Calculated properties

Q: What does B2GP-PLYP-D3(BJ)//ωB97X-D3(BJ) give for the gas-phase dissociative ionization e⁻ + BH3(thf) → BH3 + THF⁺ + 2 e⁻ (thf: tetrahydrofuran) (remark: not checked against measurements)?
A: The thermochemical threshold at 0 K is 10.13 eV.

Task: estimate the transition-state theory on r²SCAN+rVV10 result for the reaction AsH3(g) → AsH2* + H* (dissociative adsorption) at the two atoms of one dimer (bare Si and bare Si) on clean Si(001)-2×1, with one C atom just under the site (2.36 nm² cell) (remark: this method missed its lab check on barriers).
Answer: log10 of the reaction rate per free site in s⁻¹ from the gas at 1 Torr and 400 °C 4.5, log10 of the reaction rate per free site in s⁻¹ from the gas at 1 Torr and 600 °C 4.1, log10 of the reaction rate per free site in s⁻¹ from the gas at 1 Torr and 800 °C 3.9, log10 of the reaction rate per free site in s⁻¹ from the gas at 1 Torr and 1000 °C 3.7, lg(k/s⁻¹), adsorbed state → TS, at 400 °C 9.3 and lg(k/s⁻¹), adsorbed state → TS, at 600 °C 10.0